We ran r2SCAN+rVV10 on Be₂ClF₇(110) (space group Cc) and found that its surface energy is 0.41 J/m².
We ran r²SCAN on the (122) surface of Zn3FeSe4 (space group Pmm2) and found that its surface energy is 0.42 J/m².
When LiCrN₂(101) (space group I-42d) is calculated with r²SCAN, the surface energy is 1.24 J/m².
When ScGaTi₄Nb₂O₁₆(100) (space group P2) is calculated with r²SCAN, the surface energy is 1.77 J/m².